Computed values

Calculations on Tl5AgO2Te [P4/mmm, #123] with WC yield a density of electronic states g(E) within roughly 0.2 eV on either side of the Fermi level of 0.245 states/eV per atom.